First-principles data

Rh2S3 (No. 167), at 6 GPa; DFT (PBE); volume strain εV: -3.780 %
AlB5N6 (No. 146), at 2 GPa; DFT (PBEsol); volume strain εV: -0.590 %
NiCu2Zn (No. 123), at 12 GPa; DFT (PBE); volume strain εV: -6.809 %
CdSiNSb (No. 156), at 1 GPa; DFT (r2SCAN); volume strain εV: -1.360 %
ordered Hf0.5Zr0.5C (No. 166), at 5 GPa; DFT (PBE); volume strain εV: -2.058 %
ScCu3Se3 (No. 148), at 5 GPa; DFT (r2SCAN); volume strain εV: -5.955 %
CoAgCu2 (No. 123), at 5 GPa; DFT (PBE); volume strain εV: -3.459 %
Ti6GaBSb (No. 174), at 8 GPa; DFT (PBE); volume strain εV: -5.427 %
TiCu (No. 187), at 3 GPa; DFT (r2SCAN); volume strain εV: -2.448 %
Y2CdSe4 (No. 156), at 1.5 GPa; DFT (PBEsol); volume strain εV: -3.192 %
TaTiC2 (No. 123), at 15 GPa; DFT (PBEsol); volume strain εV: -4.352 %
In2PI (No. 187), at 1 GPa; rev-vdW-DF2; volume strain εV: -6.716 %
La2TiBiO6 (No. 146), at 2 GPa; DFT (PBEsol); volume strain εV: -4.267 %
Ga5AlN5P (No. 156), at 8 GPa; DFT (PBEsol); volume strain εV: -4.483 %
tetragonal BiOCl (No. 129), at 6 GPa; PBE+D3(BJ); volume strain εV: -7.694 %
ordered Si1.5Sn0.5C (No. 119), at 5 GPa; DFT (PBE); volume strain εV: -4.721 %